Calculated properties

Calculations on Sc5Al2N7 (C2/m) with SCAN (remark: doubtful: it includes the strain energy of another functional's geometry) yield a formation energy per atom of -1.90 eV atom⁻¹. Calculations on SnSSe (Imma, no. 74) with LAK (remark: doubtful: it includes the strain energy of another functional's geometry) yield a formation energy per atom of -0.42 eV atom⁻¹.